First-principles data

r²SCAN run on Cs2LiGaF6 (space group P-3m1, #164) finished: D_calc = 4.47 g/cc, energy relative to competing phases = -5 meV per atom, cohesive energy E_c = 4.19 eV per atom
r2SCAN+rVV10 run on RbAgHgS2 (space group Cmme, #67) finished: D_calc = 5.79 g/cc, energy relative to competing phases = 47 meV per atom, cohesive energy E_c = 2.76 eV per atom
r²SCAN run on NaLiZrF6 (space group P-31m, #162) finished: D_calc = 3.52 g/cc, energy relative to competing phases = 23 meV per atom, cohesive energy E_c = 5.16 eV per atom
r2SCAN+rVV10 run on ZrTi2S6 (space group P-31m, #162) finished: D_calc = 3.41 g/cc, energy relative to competing phases = 18 meV per atom, cohesive energy E_c = 5.40 eV per atom
r²SCAN run on TiP (space group P-6m2, #187) finished: D_calc = 4.14 g/cc, cohesive energy E_c = 5.15 eV per atom, DOS(E_F) = 0.313 per eV per atom; vs measured: TiP (P63/mmc): density 4.27 g/cm³ (X-ray)
r²SCAN run on SrNiGe3 (space group I4mm, #107) finished: D_calc = 6.37 g/cc, energy relative to competing phases = -14 meV per atom, cohesive energy E_c = 4.08 eV per atom, DOS(E_F) = 0.34 per eV per atom
r2SCANh run on Ir2Pt7B (space group R3m, #160) finished: D_calc = 20.57 g/cc
r²SCAN run on HgSn(BO3)2 (space group R-3, #148) finished: D_calc = 6.57 g/cc, cohesive energy E_c = 5.24 eV per atom
r²SCAN run on La2Cd14Zn3 (space group R-3m, #166) finished: D_calc = 8.32 g/cc, energy relative to competing phases = 16 meV per atom, cohesive energy E_c = 1.66 eV per atom, DOS(E_F) = 0.26 per eV per atom
r2SCAN+U run on Ba2MoO5 (space group P4mm) finished: D_calc = 5.26 g/cc
r²SCAN run on melilite-type Eu2MgSi2O7 finished: D_calc = 5.00 g/cc, energy relative to competing phases = -17 meV per atom, cohesive energy E_c = 6.13 eV per atom
r²SCAN run on CaAc3P2Te2 (space group R-3m, #166) finished: D_calc = 6.51 g/cc, energy relative to competing phases = -1 meV per atom, cohesive energy E_c = 4.85 eV per atom, DOS(E_F) = 0.18 per eV per atom
r²SCAN run on Li2IrSn (space group F-43m, #216) finished: D_calc = 8.89 g/cc, cohesive energy E_c = 3.81 eV per atom, DOS(E_F) = 0.37 per eV per atom
r²SCAN run on Li2Th(CN2)3 (space group P3112) finished: D_calc = 3.93 g/cc, cohesive energy E_c = 5.79 eV per atom
r2SCAN+rVV10 run on Tl3SbS3 (space group R3m, #160) finished: D_calc = 7.06 g/cc, energy relative to competing phases = 55 meV per atom, cohesive energy E_c = 3.10 eV per atom
r2SCAN+U run on Li4Ni3FeO8 (space group R-3m, #166) finished: D_calc = 4.71 g/cc, energy relative to competing phases = 35 meV per atom, DOS(E_F) = 0.06 per eV per atom
r²SCAN run on CuTlGa2 (space group P4/nmm, #129), spin-restricted finished: D_calc = 8.56 g/cc, cohesive energy E_c = 2.88 eV per atom, DOS(E_F) = 0.319 per eV per atom
GGA-PBEsol run on ZrIrBe (space group Pnma, #62) finished: D_calc = 11.17 g/cc, DOS(E_F) = 0.61 per eV per atom
r²SCAN run on MgGa2 (space group P63/mmc) finished: D_calc = 4.94 g/cc, energy relative to competing phases = -4 meV per atom, cohesive energy E_c = 2.61 eV per atom, DOS(E_F) = 0.23 per eV per atom
r2SCAN+D4 run on tetradymite-type Hf2PTe2 (space group R-3m) finished: D_calc = 8.53 g/cc, energy relative to competing phases = -4 meV per atom, DOS(E_F) = 0.29 per eV per atom
r²SCAN run on β-NiS finished: D_calc = 5.43 g/cc, cohesive energy E_c = 4.26 eV per atom, DOS(E_F) = 0.377 per eV per atom; vs measured: density 5.5 g/cm³ (millerite, given as specific gravity), cohesive energy 4.12 eV per atom (millerite)
r²SCAN run on CaHF (space group F-43m) finished: D_calc = 2.50 g/cc, energy relative to competing phases = 24 meV per atom, cohesive energy E_c = 4.20 eV per atom
rev-vdW-DF2 run on Ti2WMoS10 (space group Pmn21, #31) finished: D_calc = 4.39 g/cc
r2SCAN+rVV10 run on Lu2C2IBr (space group Cm, #8) finished: D_calc = 7.49 g/cc, energy relative to competing phases = 37 meV per atom, cohesive energy E_c = 5.68 eV per atom, DOS(E_F) = 0.25 per eV per atom
r²SCAN run on Y5Pt3 (space group P63/mcm, #193) finished: D_calc = 8.94 g/cc, energy relative to competing phases = 41 meV per atom, cohesive energy E_c = 5.75 eV per atom, DOS(E_F) = 0.90 per eV per atom
r²SCAN run on CaTh2N2H4 (space group Imm2, #44) finished: D_calc = 6.80 g/cc, cohesive energy E_c = 4.79 eV per atom
r²SCAN run on LaMg2Pd (space group Cmcm) finished: D_calc = 5.13 g/cc, energy relative to competing phases = -29 meV per atom, cohesive energy E_c = 3.40 eV per atom, DOS(E_F) = 0.52 per eV per atom
r²SCAN run on Mo2OsB2 (space group Pnnm, #58) finished: D_calc = 12.09 g/cc, energy relative to competing phases = 50 meV per atom, cohesive energy E_c = 6.72 eV per atom, DOS(E_F) = 0.56 per eV per atom
r²SCAN run on Li2Ba3CuAs3 (space group P3m1, #156) finished: D_calc = 4.99 g/cc, energy relative to competing phases = 23 meV per atom, cohesive energy E_c = 3.49 eV per atom
r2SCAN+rVV10 run on K2Zr3O7 (space group P21/m, #11) finished: D_calc = 4.07 g/cc, energy relative to competing phases = 52 meV per atom, cohesive energy E_c = 6.57 eV per atom; vs measured: K2Zr3O7 (pseudocubic): density 4.1 g/cm³ (293 K, pycnometry)
r²SCAN run on LaAuSn3 (space group I4mm, #107) finished: D_calc = 8.48 g/cc, energy relative to competing phases = 145 meV per atom, cohesive energy E_c = 3.86 eV per atom, DOS(E_F) = 0.41 per eV per atom
r²SCAN run on Zr3NbAsTe3 (space group P-6m2, #187) finished: D_calc = 7.57 g/cc, energy relative to competing phases = 119 meV per atom, cohesive energy E_c = 5.07 eV per atom, DOS(E_F) = 0.15 per eV per atom